Computed values

RPBE//r²SCAN+rVV10 run on alpha-cristobalite SiO2 (101) surface, single silanol coverage 4.9 /nm², reaction O-SiH2I* + OH → O-SiH2(OH)* + I (ligand's substitution by a radical; following O-H* + SiH2I2 → O-SiH2I* + HI; the grafted Si is bonded to one O of the surface), 1.63 nm² slab cell (remark: not checked against measurements; no saddle was found) finished: overall energy barrier including desorption (largest rise from any state to a later one) = 0.00 eV
LDA run on wurtzite-type AlN containing Ge at 6.25% of cation sites and charge-balancing cation vacancies at 2.08% of cation sites, no applied stress, one quasirandom Al44Ge3N48 supercell, single-domain homogeneous reversal by way of the h-BN-type structure (remark: not checked against measurements) finished: energy barrier for polarization reversal = 193.0 meV per formula unit, energy of the switched state referenced to the as-built state, dopants staying on the same sites = 1.8 meV per formula unit, spontaneous polarisation along c, taken as half the switched charge = 135.7 μC/cm²